DFT (PBEsol) run on NiCu3 in R-3m, (11-20) surface, 3.7 Å film finished: ⟨d_NN⟩ = 2.394 Å, film thickness measured between the outermost atomic centers = 2.415 Å, shortest interatomic distance d_min = 2.236 Å